PBE0-D3(BJ) predicts that gaseous [PbEt2]2 has a shortest Pb-C distance (centre to ligand) of 2.302 Å, a longest Pb-C distance (centre to ligand) of 2.626 Å, an intrinsic atomic orbital charge on the central Pb of 0.52 e, a Bader charge on the central Pb of 0.76 e and a distance between the two central atoms of 3.104 Å.